At the GGA-PBEsol level, a neutral Ru-on-Zr antisite in Zr₂RuGa₃ [P6₃/mmc] (36-atom cell, from the pure elements) shows an E_form of 0.71 eV. At the BEEF-vdW level, a neutral Ge-site vacancy in BaPdGe₂ [R3̄m] (52-atom cell, from the pure elements) (remark: doubtful: it includes the strain energy of another functional's geometry) shows an E_form of 1.02 eV. At the vdW-DF2 level, a neutral Fe-site vacancy (site 1 of 5) in Fe₇Co [Pmmm] (32-atom cell, Co-rich) (remark: doubtful: it includes the strain energy of another functional's geometry) shows an E_form of 1.75 eV. At the HSE level, a neutral Au-site vacancy in Ti₃AuC [Cmcm] (30-atom cell, from the pure elements) (remark: doubtful: it includes the strain energy of another functional's geometry) shows an E_form of 2.70 eV. According to MS-PBEl, neutral C at an interstitial site in CaY₈ [I4/mmm] (27-atom cell, Y-rich) (remark: doubtful: it includes the strain energy of another functional's geometry) has an E_form of -0.88 eV. At the HSE level, a neutral Al-on-Ti antisite in Mg₂Ti₃AlS₈ [R3̄m] (28-atom cell, from the pure elements) (remark: doubtful: it includes the strain energy of another functional's geometry) shows an E_form of 1.05 eV. At the r²SCAN+D3(BJ) level, a neutral Ga-site vacancy (site 1 of 2) in Zn₃Ga₂Ge₃N₈ [P4̄] (32-atom cell, from the pure elements) shows an E_form of 7.65 eV. At the PET-OMat-S (machine-learned potential) level, a neutral La-site vacancy (14-fold site) in La₅Ag₂In [I4/mcm] (32-atom cell, from the pure elements) shows an E_form of 1.06 eV. According to mBEEF, a neutral Ti vacancy (site 5 of 5) in Ti5Nb2C6N [P1] (28-atom cell, from the pure elements) (remark: doubtful: it includes the strain energy of another functional's geometry) has an E_form of 6.75 eV. According to MACE-MPA-0 (machine-learned potential), a neutral Sn-site vacancy (7-fold site) in Co₃Sn₇ [Im3̄m] (40-atom cell, Co-rich) has an E_form of 0.18 eV. At the MS1 level, a neutral In-site vacancy in Y₁₀In₃Sn₃ [P6̄2m] (32-atom cell, from the pure elements) (remark: doubtful: it includes the strain energy of another functional's geometry) shows an E_form of 2.51 eV. According to r²SCAN, a neutral Ge-site vacancy (site 2 of 2) in Sn₅Ge₂Si₃ [Imm2] (30-atom cell, from the pure elements) has an E_form of 2.05 eV.